DFT results

compound  system  functional  remark  result
amorphous SiO2 with 4.1 OH per nm²  reaction O-H* + (O)2AlCl* → (O)3Al* + HCl (later ligand exchange; following O-H* + AlCl3 → O-AlCl2* + HCl and then O-H* + O-AlCl2* → (O)2AlCl* + HCl; the grafted Al is bonded to two O and one OH of the surface), 1.45 nm² cell  transition-state theory on ωB97M-V//r2SCAN+rVV10  r2SCAN+rVV10 missed its lab check on barriers; one patch of a glass that a learned potential made; the products lie above the transition state  log10 k (k in s⁻¹) at 100 °C 0.1; log10 k (k in s⁻¹) at 200 °C 2.8; log10 k (k in s⁻¹) at 300 °C 4.6; log10 k (k in s⁻¹) at 400 °C 5.9
otherwise bare Si(001)-(2×1)  reaction SiCl2* → SiCl* + Cl* (decomposition of an adsorbed fragment; the group's Cl moves to a surface Si atom that is two bonds from its site) bridging the two atoms of one dimer (Si and Si), slab model with a 2.36 nm² lateral cell  transition-state theory on r2SCAN+rVV10  this method missed its lab check on barriers; a state with two lone dangling bonds may have a lower, spin-polarized form  log10 k (k in s⁻¹) at 400 °C 7.6; log10 k (k in s⁻¹) at 600 °C 8.7; log10 k (k in s⁻¹) at 800 °C 9.4; log10 k (k in s⁻¹) at 1000 °C 9.9
H-covered silicon (001) surface with 2×1 periodicity, apart from the reaction site, containing one C atom in the nearest like top-layer site not bonded to the reaction site  reaction Cl* + H* → HCl(g) (recombinative desorption) at the two atoms of one dimer (Si-Cl and Si-H), slab model with a 2.36 nm² lateral cell  transition-state theory on rev-vdW-DF2//r2SCAN+rVV10  r2SCAN+rVV10 missed its lab check on barriers; the products lie above the transition state; the saddle may be that of another motion  log10 k (k in s⁻¹) at 400 °C -5.0; log10 k (k in s⁻¹) at 600 °C -0.7; log10 k (k in s⁻¹) at 800 °C 2.1; log10 k (k in s⁻¹) at 1000 °C 3.9
clean Si(001)-(2×1) with a subsurface Ga atom under the reaction site  reaction AsH3(g) → AsH2* + H* (dissociative adsorption) at the two atoms of one dimer (bare Si and bare Si), slab model with a 2.36 nm² lateral cell  transition-state theory on rev-vdW-DF2//r2SCAN+rVV10  r2SCAN+rVV10 missed its lab check on barriers; the adsorbed state is at another site  log10 k_ads→TS (k in s⁻¹) at 400 °C 8.6; log10 k_ads→TS (k in s⁻¹) at 600 °C 9.5; log10 k_ads→TS (k in s⁻¹) at 800 °C 10.1; log10 k_ads→TS (k in s⁻¹) at 1000 °C 10.5
otherwise H-terminated Si(110)  reaction GeCl2(g) → GeCl2* (addition to dangling bonds; the Ge atom bridges the two sites) at two bonded surface atoms (bare Ge and bare Ge), slab model with a 1.25 nm² lateral cell  transition-state theory on HSE06-D3(BJ)//r2SCAN+rVV10 with a ωB97M-V cluster correction  r2SCAN+rVV10 missed its lab check on barriers; a barrierless path may exist  log10 k_ads→TS (k in s⁻¹) at 1000 °C 11.5
otherwise H-terminated Ge(001)-(2×1)  reaction Cl* + H* → HCl(g) (recombinative desorption) with one atom from each of two neighbouring top atoms that aren't dimerised (GeH-Cl and SnH-H), slab model with a 2.56 nm² lateral cell  transition-state theory on HSE06-D3(BJ)//r2SCAN+rVV10  r2SCAN+rVV10 missed its lab check on barriers; a lower path may exist  log10 k (k in s⁻¹) at 300 °C -1.4; log10 k (k in s⁻¹) at 400 °C 0.7; log10 k (k in s⁻¹) at 500 °C 2.3
hydroxylated monoclinic ZrO₂(001) with 7.5 bridging OH/nm²  reaction O-H* + O-Hf(NEtMe)3* → (O)2Hf(NEtMe)2* + HNEtMe (later ligand exchange; following O-H* + Hf(NEtMe)4 → O-Hf(NEtMe)3* + HNEtMe; the grafted Hf is bonded to two O and one OH of the surface), slab model with a 1.07 nm² lateral cell  transition-state theory on ωB97M-V//r2SCAN+rVV10  r2SCAN+rVV10 missed its lab check on barriers  log10 k (k in s⁻¹) at 100 °C 6.6; log10 k (k in s⁻¹) at 200 °C 7.9; log10 k (k in s⁻¹) at 300 °C 8.8; log10 k (k in s⁻¹) at 400 °C 9.4